{"compound": "orthorhombic KAgF2", "space_group": "Pmma", "method": "PET-MAD-S 1.6 (machine-learned potential)", "remark": "doubtful: the cell and its end members may not have kept one structure", "energy relative to the composition-weighted average of AgF and KF in their P63/mmc forms [meV per atom]": 48.42}
{"compound": "orthorhombic K3Ag5F8", "space_group": "Amm2", "method": "r2SCAN", "remark": "doubtful: the cell and its end members may not have kept one structure", "energy relative to the composition-weighted average of AgF and KF in their P63/mmc forms [meV per atom]": 35.57}